DFT results

r2SCAN-D4//rev-vdW-DF2 predicts that solid Cr(C7H5N)2 (C7H5N has SMILES N#Cc1ccccc1) (molecular crystal, space group P21/c, 4 formula units per primitive cell) (remark: the same calculation in rev-vdW-DF2 missed its lab check on differences between like compounds; melting and decomposition are ignored; this method overstates metal-organics' vapor pressures, on average over tenfold) has a log10 vapour pressure (Pa) at 25 °C of -3.8, a log10 vapour pressure (Pa) at 125 °C of 1.2, a log10 vapour pressure (Pa) at 175 °C of 2.9, a log10 vapour pressure (Pa) at 225 °C of 4.2 and a subl. temp. (VP = 1 mmHg) of 423 K.

HSE06 ΔSCF on r2SCAN geometries predicts that a Ga atom (neighbours O at 1.82, 1.95 and 1.98 Å; H at 1.56 Å; nearest metal Zn at 3.08 Å; 1.56 Å from the defect) at an O vacancy holding one H (charge -1; as H on metal; the missing O was bonded to 3 Ga; nearest metals Ga at 1.7 Å, Ga at 2.0 Å, Ga at 2.2 Å, Ga at 3.0 Å and Zn at 3.3 Å) in amorphous InGaZnO4 quenched at 3 K/ps (remark: not checked against measurements; a learned potential made the glass; metals trap two of the electrons, and in HSE06 such forms are almost never as stable as charge +1; without the cell's charged background, about 0.2 eV higher per unit of positive charge) has a Ga 2p core-level binding energy shift relative to the Ga average in the defect-free film of -0.37 eV.

RPBE//rev-vdW-DF2 predicts that the decomposition of surface-bound CH3CH2OH to surface-bound CH3CHOH and H on Ru(0001) with 4.9 coadsorbed C2H5 per nm² (in-plane cell area 1.02 nm²) (remark: not checked against measurements; the layer has a lower arrangement that the search missed; the search may have missed a lower arrangement of the layer) has a ΔE_rxn (species adsorbed separately) of 0.86 eV.

HISS predicts that the complex formed by As-site O and a Ga-site vacancy (O_As–V_Ga) in cubic gallium arsenide (total spin moment of 1 μB in the -1 charge state and 0 μB in the -2 charge state) has a generalised configuration coordinate offset ΔQ between the -1 and -2 charge states of 3.99 amu^½ Å and a maximum atomic displacement between charge states -1 and -2 of 0.32 Å.

DD-PBE0 gives interstitial oxygen in amorphous gallium zinc oxide (Ga:Zn = 1:2) (at a site where it rests at charge 0 as a peroxide ion, with O bonded to Ga at 1.97 Å, Zn at 2.29 Å, and O bonded to Zn at 2.05 Å, Ga at 2.11 Å, Zn at 2.21 Å, Fermi level at the conduction band minimum, against ½O2) (remark: a learned potential made the glass; not checked against measurements, and a related check on crystals missed; one site in one model) a formation energy of the defect in the 0 charge state of 0.50 eV and a formation energy of the defect in the -2 charge state of -2.78 eV.

HSE06 predicts that the complex formed by Hf-site Y and Cu in an interstitial position (Y_Hf–Cu_i) in monoclinic hafnium oxide (charge +1, spin 1/2, about C1 symmetry, nucleus: O with 1 Cu at 1.90 Å, 2 Hf at 2.13 to 2.14 Å and 1 Y at 2.30 Å, 1.9 Å from the atom with the most spin) has a ¹⁷O Fermi contact term of -30.9 MHz, an axial component of the ¹⁷O hyperfine tensor, (A∥ − A_iso)/2 of -16.5 MHz, a spin-up minus spin-down electron count in the atom's Voronoi cell of 0.090 electrons, a s-orbital spin population in the atom's PAW sphere of 0.004 electrons and a p-orbital spin population in the atom's PAW sphere of 0.077 electrons.

HSE06 predicts that a Ge dangling bond (backed by two Si and one Ge) with added F near the interface of SiO2 on relaxed Si0.5Ge0.5(001) (0.9 Å into the Si0.5Ge0.5 from interface 1) (remark: one site in one model; the site was built around H, so may be tight; a lower structure may be missing; not checked against measurements) has a passivation energy referenced to molecular F2 (negative = exothermic, E_F at mid-gap of Si0.5Ge0.5) of -3.91 eV and a passivation reaction energy (negative if exothermic) from HF, releasing 1/2 H2, Fermi level at mid-gap of Si0.5Ge0.5 of -1.00 eV.

r2SCAN predicts that an O atom (bonded to 4 Zn; to 5 Zn without the defect; 2.60 Å from the defect) at an O vacancy holding one H (charge +1; as H on metal; the missing O was bonded to 1 Ga and 2 Zn; nearest metals Zn at 1.7 Å, Zn at 1.9 Å, Ga at 2.4 Å, Zn at 2.8 Å and Zn at 2.8 Å) in a-Ga-Zn-O (cation ratio Ga:Zn = 1:5) (remark: not checked against measurements; a learned potential made the glass; without the cell's charged background, about 0.2 eV higher per unit of positive charge; with the core hole its sign may differ) has an O 1s binding energy shift without final-state effects, relative to the O average in the defect-free film of 0.38 eV and an O 1s binding energy shift in the initial-state approximation, relative to the same atom without the defect of 0.20 eV.

rev-vdW-DF2 gives the reaction Rh(acac)3* → Rh(acac)2* + acac* on Rh(111) precovered with 0.6 acac per nm² (1.57 nm² cell, acac: acetylacetonate) (remark: this method missed its lab check on clean surfaces' barriers; an earlier saddle may be higher; the clean surface's value is doubtful) a transition-state destabilisation relative to the clean surface, both energies referenced to the gas (positive = less stable) of 0.66 eV.

PBEsol on r2SCAN geometries predicts that an excess B atom in non-crystalline W2C (inserted into the largest voids, then relaxed, average over sites) (remark: not checked against measurements; a learned potential made the glass; the glass settled further at some sites) has an insertion energy relative to bulk B of -0.39 eV.

r2SCAN ΔSCF on r2SCAN+rVV10 geometries gives an O atom (bonded to H and O; donating an H bond to O) of intact adsorbed H2O2 on hydroxylated (-111) face of monoclinic-phase ZrO2 bearing 4.5 bridging OH groups per square nanometer (adsorption density 0.75 nm⁻²) (remark: not checked against measurements; at best metastable, as a reacted form is lower; a bond of the surface opens; less sure, as electrons probably drifted into a level that the hole pulls down) an O 1s core-level shift with respect to O bound to H and another O in gaseous H2O2 of -3.09 eV and a final-state effect on the O 1s CLS relative to gaseous H2O2 (O bonded to H and O) of -2.44 eV.

DD-PBE0 on HSE06 geometries gives Ge-site Fe (Fe_Ge) in rutile germanium dioxide (P4_2/mnm) (charge +1, spin 3/2, about D2h symmetry, nucleus: Fe with 6 O at 1.84 to 1.88 Å, part of the defect and with the most spin) a spin-up minus spin-down electron count in the atom's Voronoi cell of 2.863 electrons.

r2SCAN predicts that the complex formed by Si-site Hf and O-site N (Hf_Si–N_O) in alpha-quartz silica (P3_221) (most favourable atomic arrangement for each defect charge) (remark: the supercell may bias an open shell's anisotropy; not checked against measurements) has a lowest principal value of the elastic dipole tensor for q = +1, E_F = E_VBM (positive = expansive) of -6.1 eV, an elastic dipole tensor, middle principal component, q = +1, E_F at VBM, positive if the defect expands the lattice of 2.6 eV and a largest elastic dipole eigenvalue at charge +1, Fermi energy at the valence-band maximum (positive if the lattice expands) of 13.3 eV.

PBEsol gives B incorporated on the Si sublattice where Si-terminated NiSi2(111) meets Ta-terminated WC-type TaN(0001) in a coincidence lattice (0.88 nm² of interface per solute atom, surface cell ratio 7:12, relative rotation 10.9°, residual TaN strain -1% / -1%) (remark: the same calculation in r2SCAN missed its lab check; an idealized interface, with no sites tried inside the TaN; the conductor would break within itself first) a solute-induced change in the work of separation per solute atom in the Rice-Wang model, solute on the NiSi2 side after fracture (negative = embrittling) of 0.73 eV.

r2SCAN-D4//ωB97X-D3(BJ) predicts that gaseous IrCp(CO)(NCMe) (name: (acetonitrile)(carbonyl)(cyclopentadienyl)iridium) (remark: not checked against measurements; the ion may have a lower form) has an EA_adiab of 0.68 eV.

HISS gives Si-on-C substitution near the SiO2/4H-SiC interface in polar-face model 3 (3.8 Å from the SiO2/4H-SiC(0001) interface (Si face, interface 1), on the SiC side, site bonded to 4 Si) (remark: one site in one model; one charge is only metastable; the same calculation in HSE06 missed its lab check) a +2/+1 trap level above the valence band edge of 4H-SiC of -0.21 eV.

RPBE on r2SCAN geometries gives vacancy-mediated Y diffusion in platinum dialuminide (PtAl2) (Fm-3m) (Al-site species + V_Al pair, chemical-potential range cut off by elemental precipitation or spontaneous vacancies, stability against other compounds not imposed) (remark: the same calculation in r2SCAN missed its lab check; may not be converged with the cell's size; diffusion in real samples may be far faster) a diffusion activation energy at the equilibrium vacancy concentration under Pt-rich conditions of 1.15 eV and a diffusion activation energy at the equilibrium vacancy concentration under Al-rich conditions of 2.47 eV.

r2SCAN predicts that La migration by the vacancy mechanism in NbN (P-6m2) (on Nb's site, paired with a vacancy of Nb) (remark: not checked against measurements; activation energies built on it missed their lab check) has a migration barrier within the (001) plane of 3.49 eV, an upper bound on the 3D migration barrier of 3.79 eV and an E_saddle,max (solute hops) − E_min (solute–vacancy pair) of 1.15 eV.

r2SCAN predicts that the complex formed by In-site Mg and H in an interstitial position (Mg_In–H_i) in ZB indium phosphide (charge 0, C3v symmetry, atom: the defect's H, with 1 P and 1 Mg as neighbours) (remark: the cell may be too small) has a largest wavenumber from the one-atom partial Hessian (rest of the lattice frozen) of 2438 cm^-1, a single-atom vibrational frequency along the axis of intermediate stiffness with all other atoms frozen of 356 cm^-1 and an Einstein wavenumber along the softest principal axis (all other atoms fixed) of 349 cm^-1.

r2SCAN gives ZrO2 in the tetragonal P42/nmc structure with S substituted on 1.56% of the anion sites (σ = 0, Zr32O63S supercell) (remark: the same calculation in r2SCAN+rVV10 missed its lab check; the tetragonal cell has distorted in this method) a total energy difference with respect to the polar Pca2_1 polymorph of 39.3 meV per formula unit.

PBEsol on HSE06 geometries predicts that the complex formed by O-site C and Al-site Mg (C_O–Mg_Al) in sapphire (alumina) (charge -1, spin 1, about C1 symmetry, nucleus: O with 4 Al at 1.85 to 1.97 Å, 2.69 Å from the atom with the most spin) has a ¹⁷O Fermi contact term of -13.9 MHz, an axial component of the ¹⁷O hyperfine tensor, (A∥ − A_iso)/2 of -3.67 MHz, a quadrupolar coupling constant χ of oxygen-17 of 2.05 MHz and a spin-up minus spin-down electron count in the atom's Voronoi cell of 0.049 electrons.

r2SCAN on r2SCAN+rVV10 geometries gives a surface Co atom (bonded to 7 Si, and to P of the adsorbate; 2.0 Å below the adsorbate-free surface's top heavy atom) beside reacted PCl3 (split into P (on Co and Si), 2 × Cl (on Si) and Cl (on Co and Si)) on uncovered (111) face of CoSi2 with a terminal silicon–cobalt–silicon trilayer (adsorption density 0.91 nm⁻²) (remark: other products may be lower) a ground-state QTAIM charge of Co of -0.12 e and a q_Bader(Co) with the core hole (hole charge included) of -0.02 e.

HSE06 on r2SCAN geometries predicts that InSb (F-43m) with S on 3.12% of the Sb sites (4.5×10²⁰ cm⁻³) (periodic array of neutral dopants, at the undoped r2SCAN+rVV10 lattice, no spin-orbit coupling) (remark: not checked against measurements) has a number of free electrons per dopant atom of 1 and a theoretical E_C − E_V of the undoped host of 0.317 eV.

ωB97M-V/SMD//B3LYP-D4 gives the aqueous cleavage of the Si-As bond of SiF3-AsH2 (a cluster model of arsenic-doped silicon) by HF (3 extra explicit H2O, [etchant] = 1 M, associative pathway) (remark: this method missed its lab check) a Gibbs free energy of the reactant complex relative to the separated reactants at 25 °C of 36.3 kJ/mol, a G(first intermediate, adduct) − G(separated reactants) at 25 °C of 10.4 kJ/mol, a Gibbs free energy change ΔG on going from the separated reactants to the second TS (Si–O bond formation) at 25 °C of 44.0 kJ/mol, a ΔG of the second intermediate vs. separated reactants (adduct, 25 °C) of 39.9 kJ/mol and a ΔG(TS3, Si–As cleavage + H transfer) vs. separated reactants at 25 °C of 43.5 kJ/mol.

LAK with a full core hole on r2SCAN geometries predicts that an O atom (of a hydroxyl; neighbours Ga at 1.99 Å (which has 6 O), In at 2.21 Å (5 O), In at 2.51 Å (6 O); H at 0.982 Å; 0.98 Å from the defect) at interstitial H (charge +1; as a hydroxyl; nearest metals Ga at 2.4 Å, In at 2.6 Å, In at 2.7 Å, Zn at 2.8 Å and In at 3.0 Å) in amorphous phase of In-Ga-Zn-O with 3:1:1 cation stoichiometry (convolved with a 1 eV broadening function, energies calibrated on the observed peak of ZnO) (remark: not checked against measurements; a learned potential made the glass) has a σ_peak (O K-edge absorption, 1st of 2 peaks) of 1.32 Mb and a σ_abs at O K-edge peak 2 of 2 of 0.94 Mb.

optB88-vdW//rev-vdW-DF2 gives SiH3Cl* on Si-terminated C54-TiSi2(111) with 10.3 preadsorbed CH3* per nm² (in-plane cell area 1.36 nm²) (remark: the same calculation in rev-vdW-DF2 missed its lab check on clean surfaces; the surface itself rearranges; the layer rearranges into a lower form than its reference; a pose with a barely broken bond is lower; an adsorbed state may be short-lived; the layer has a lower arrangement that the search missed; may include a further rebuilding of the surface) a change in adsorbate binding energy from the clean surface (positive = weakened, negative = strengthened) of -0.03 eV.

HSE06 on r2SCAN geometries predicts that an O atom (bonded to 2 In and 1 Zn; to 3 In and 1 Zn without the defect; 3.06 Å from the defect) at an O vacancy with one H 2.5 Å away (charge -1; as H on metal; the missing O was bonded to 3 In and 1 Ga; the metals nearest to the vacant site are Ga at 1.6 Å, In at 2.1 Å, In at 2.2 Å, In at 2.4 Å and In at 3.6 Å) in amorphous phase of In-Ga-Zn-O with 10:1:1 cation stoichiometry (remark: such values missed their lab check; a learned potential made the glass; the structure isn't a minimum in HSE06; metals trap two of the electrons, and in HSE06 such forms are almost never as stable as charge +1) has a NQCC C_Q for ¹⁷O of 1.53 MHz.

HSE06 predicts that a near-interface V_In in a pseudomorphic In0.5Ga0.5As/InP(001) heterostructure (5.1 Å from interface 1 on the In0.5Ga0.5As side, site with 4 As neighbors) (remark: one site in one model; one charge is only metastable; this method missed its lab check) has a vertical charge transition level above the In0.5Ga0.5As VBM (charge -2 → -3) of 0.87 eV, an E_rel (q: -2 → -3, after the vertical transition) of 0.29 eV, a vertical charge transition level above the In0.5Ga0.5As VBM (charge -3 → -2) of 0.42 eV, an E_rel (q: -3 → -2, after the vertical transition) of 0.16 eV and a mass-weighted structural difference between the equilibrium geometries in charge states -2 and -3 of 4.3 amu^½ Å.

HSE06 gives B on Si's site next to P on Si's site in Si2N2O (Cmc21) (charge +1, spin 1/2, about C1 symmetry, nucleus: N with 3 Si at 1.70 to 1.75 Å, 2.74 Å from the atom with the most spin) (remark: not fully relaxed) a principal component of A(¹⁴N) with the smallest absolute value of 2.08 MHz, a ¹⁴N A-tensor eigenvalue of intermediate magnitude of 2.20 MHz, a principal ¹⁴N hyperfine coupling constant of largest magnitude of 9.39 MHz and a part of the ¹⁴N hyperfine constant a_iso due to core-electron spin polarization of -2.25 MHz.

rev-vdW-DF2//r2SCAN+rVV10 predicts that the reaction SiH3CH3(g) + H* → SiH2CH3* + H2(g) (exchange with a surface group; the two bonds swap partners) at a surface Ge atom on H-terminated Ge(111) (A = 1.25 nm² per surface cell) (remark: not checked against measurements) has a forward reaction barrier from the adsorbed state of 2.15 eV, a transition-state energy relative to the separated reactants of 1.98 eV, a ΔE‡_rev (adsorbed products) of 2.40 eV and a ΔE‡_overall, largest rise from any state to a subsequent one, desorption step included of 2.15 eV.

r2SCAN+rVV10 gives an isolated Rh adatom at the B-type step (triangular microfacet) on Ag(111) (remark: this method missed its lab check on metal adatoms; one such structure, met by chance) an adsorption energy of the atom from vacuum, after it has incorporated into or reconstructed the surface of -4.399 eV.

HSE06 on r2SCAN geometries gives a Ga atom (with a share of the trapped electrons; neighbours O at 1.85, 1.92 and 1.97 Å; nearest metal Ga at 2.37 Å; 1.68 Å from the defect) at an O vacancy (charge 0; the missing O was bonded to 3 Ga; nearest metals Ga at 1.6 Å, Ga at 1.7 Å, Zn at 3.4 Å, Zn at 3.4 Å and Ga at 3.5 Å) in amorphous Ga-Zn oxide (Ga:Zn = 2:1) (remark: such values missed their lab check; a learned potential made the glass; includes a lasting rearrangement of the glass) a ⁷¹Ga quadrupole coupling constant (C_Q) of -28.1 MHz and an asymmetry η_Q of the quadrupole coupling tensor of 0.06.